First-principles data

optB86b-vdW gives a bilayer of α-In2Se3 (fourfold side down) on α-In2Se3 (fourfold side up) in AcBbA BcCaB stacking (at -4% biaxial strain, sites lettered from the bottom, anions in capitals) (remark: not checked against measurements; a layer's own planes slip at some shifts, so it may keep its form only by symmetry; sensitive to the choice of valence shells) a d_int (distance between the layers' facing atomic planes) of 3.096 Å.